Calculated properties

We ran DFT (r2SCAN) on P substituting for Si at the coincidence interface of tetragonal MoSi2(110) with N-terminated TiN(111) (one solute atom per 0.71 nm², matched at 4:9 surface cells, rotated by 0.1°, TiN strained by 0.9% and 0.6%) (remark: not checked against measurements; an idealized interface, with no sites tried inside the TiN; the fracture surfaces are metastable) and found that its energy to move a solute from a substitutional site in bulk MoSi₂ to the MoSi₂ fracture surface (negative if bound) is -1.51 eV.
When the O atom (of those within 4 Å) whose 1s level changes most at an O vacancy (charge +2) in amorphous Ga-Zn-O with Ga:Zn = 1:5 is calculated with LAK with a full core hole on r²SCAN geometries (remark: such values missed their lab check; a learned potential made the glass; some sites include a lasting rearrangement of the glass), the 29-site average of the O K-edge NEXAFS centroid shift with respect to the same atom in the defect-free cell is 0.01 eV, the change in centroid energy of an atom's O K-edge absorption on introducing the defect, lowest of 29 sites is -0.30 eV, the defect-induced shift of the O K-edge XAS centroid for the same atom (highest of 29 sites) is 0.47 eV, the standard deviation (1σ) of the O K-edge absorption centroid shift over 29 sites is 0.20 eV, the O K-edge absorption centroid shift relative to the same atom without the defect, averaged over the 5 sites coordinated by 1 Ga and 2 Zn is 0.11 eV and the O K-edge absorption centroid shift relative to the same atom without the defect, averaged over the 12 sites coordinated by 1 Ga and 3 Zn is 0.01 eV.
We ran r²SCAN+rVV10 on the band of the O-H stretch of hydrogen-bonded OH bonded to Si (the higher in wavenumber of 2 such; one mode per cell) at the reacting site after the step O-H* + SiMe3(NEt2) → O-SiMe2(NEt2)* + CH4 on hydroxylated α-cristobalite SiO₂(101) (single silanols, 4.9 OH/nm²) (simulation cell of 1.6 nm²) (remark: the product may have lower forms) and found that its mean length of the bonds involved in the stretch is 0.975 Å, its Cartesian IFC between the bonded atoms in the bond direction is 44.2 eV/Å² and its H···O hydrogen-bond length is 2.07 Å.
We ran r²SCAN+rVV10 on a slab model of the monoclinic HfO₂ (1̄11) surface (P21/c, free-standing, 6 cation layers) (2×1, no adsorbates, 2 Y_Hf + 1 V_O / 87 Å², dopants mid-film) (remark: not checked against measurements; the k-mesh can miss a band edge) and found that its ionization energy of the surface with the higher vacuum level is 6.85 eV, its lower of the two faces' vacuum levels minus the valence band edge energy is 6.64 eV, its electron affinity χ on the side with the higher vacuum level is 3.01 eV, its electron affinity (E_vac − EC), lower-E_vac surface is 2.79 eV and its calculated band gap Eg (counting any surface states) is 3.84 eV.
When bismuth diffusion by exchange with a vacancy in Ru₂Al₃ [#139] (Bi on an Ru site next to an Ru vacancy, the lowest-energy complex having Bi shifted to Al's site, μ limits set by elemental references or spontaneous vacancies, other phases excluded) is calculated with DFT (r2SCAN) (remark: this method missed its lab check; an upper bound; diffusion in real samples may be far faster), the activation energy for diffusion including vacancy formation in the ruthenium-rich limit is 5.57 eV and the activation energy for diffusion including vacancy formation in the aluminum-rich limit is 3.66 eV.
We ran a mean-field microkinetic model on RPBE//rev-vdW-DF2 (worse than guessing on published processes) on thermal ALD of RhAl on Al/Rh-terminated RhAl(110) using RhCl₃ and then Al(C₂H₅)₃ (doses: 10 Pa for 2 s then 100 Pa for 10 s, with 5 s purges) (remark: this model missed its lab check; growth from the precursor alone may be false; saturation is unsure, as dense layers rebuild the surface; unlimited, CVD-like growth from an endless supply of gas, off the film's composition, with solid C favoured) and found that its net per-cycle Rh growth at 400 °C is 5200 atoms/nm².
When W diffusion in the Ir bulk is calculated with DFT (PBEsol) (remark: the same calculation in r2SCAN missed its lab check), the energy of substitutional W relative to the lowest-energy W configuration there is 0.00 eV and the relative energy of the substitutional W–vacancy pair on Ir sites, referenced to the most stable W state there is 1.82 eV.
When sulfur in an interstitial position in Ni₂Si [#62] (in equilibrium with S₂ at 1 bar, compound phases excluded) is calculated with r²SCAN+rVV10 on rescaled r²SCAN geometries (remark: not checked against measurements; the small cell strains the interstitial, raising its energy), the common logarithm of the equilibrium S-to-host atom ratio in solid solution at 100 °C is -56.3, the common logarithm of the equilibrium S-to-host atom ratio in solid solution at 400 °C is -33.6 and the common logarithm of the equilibrium S-to-host atom ratio in solid solution at 800 °C is -22.9.